crystal	symmetry	functional	ΔH_mix relative to K2OsO2F4 (C2/m) and Rb2OsO2F4 (C2/m) [meV atom⁻¹]
OsKRbO2F4	Cm, No. 8	HSE	3.178